compound, symmetry, case, method, "shortest Nb–O bond length, q = +3 [Å]", "off-center distance of the Nb dopant, charge state +3 [Å]", "shortest Nb–O bond length, q = +2 [Å]", "off-center distance of the Nb dopant, charge state +2 [Å]", "shortest Nb–O bond length, q = +1 [Å]", "off-center distance of the Nb dopant, charge state +1 [Å]"
cubic SrTiO3, Pm-3m, Nb on Sr's site, HSE, 1.93, 0.61, 2.01, 0.85, 2.07, 0.86